DFT results

Calculations on ZnIn2SnP4 (space group #121) with r2SCAN meta-GGA yield an average electron effective mass of 0.09 m₀. With SevenNet-0+D3(BJ) (machine-learned potential), we obtain for Bi3SbS3Te3 (space group #6) (-2.4% [010] uniaxial strain) a strain energy of 1.784 meV atom⁻¹ and an axial stress under uniaxial loading (tensile positive) of -0.807 GPa. With r²SCAN+rVV10, we obtain for PdCu4Sb (space group #216) an E_f of -0.02 eV atom⁻¹. Calculations on Zr2IrPtCu2Al2 (space group #115) with WC yield a computed band gap of 0.00 eV. With PET-OMAD-S (machine-learned potential), we obtain for Rb2SrCd2S4 (space group #12) (remark: without LO-TO splitting) a highest-frequency Γ mode without LO–TO splitting of 290 1/cm. Calculations on LaLuCo2Si2 (space group #74) (-2.4% [100] uniaxial strain) with r²SCAN+rVV10+SOC (remark: doubtful: the gap is so narrow that the bands may be crossed or inverted) yield a computed minimum direct band gap of 0.098 eV. Calculations on Sc4GaC2Sb (space group #187) (in the unit cell of Sc4SnC2Sb) with r2SCAN meta-GGA yield a mean nearest-neighbour (NN) spacing of 2.500 angstrom and a ⟨d_NN⟩ (Ga site, 12-fold coordination) of 3.225 angstrom. With GW (G0W0@HSE06), we obtain for B5N3PAs (space group #44) (under an applied pressure of 8 GPa) a computed minimum direct band gap of 1.512 eV. With r2SCAN meta-GGA, we obtain for Ba4Pd4Te3Se (space group #44) (+1% (010) biaxial strain) a lowest ω_opt(Γ) (< 0 if imaginary) of 45.98 1/cm. Calculations on ZrInSe (space group #129) with DFT (PBEsol) yield a volume per atom of 21.1 Å³/atom. Calculations on BeHg3S2Te2 (space group R3m) (on the lattice of BeCd3S2Te2) with DFT (PBEsol) yield a computed band gap of 0.00 eV. Calculations on sinoite (disilicon dinitride oxide) (-3% (010) biaxial strain) with DFT (PBEsol) (remark: without LO-TO splitting) yield a highest-frequency Γ mode without LO–TO splitting of 1084 1/cm. Calculations on Hf3Rh (space group #225) with DFT-LDA (remark: without LO-TO splitting) yield a highest-frequency Γ mode without LO–TO splitting of 136 1/cm. Calculations on BaLaAu2Sn2 (space group #164) with mTASK yield a density of states N(E) averaged over approximately E_F ± 0.2 eV of 0.570 states/eV per atom. With HSE06 hybrid DFT, we obtain for CrGeF6 (space group #2) (in the unit cell of CuGeF6) a maximum local spin moment of 3.753 μ_B. With LAK, we obtain for La3Ag2Al (space group #164) a density of states N(E) averaged over approximately E_F ± 0.2 eV of 0.931 states/eV per atom.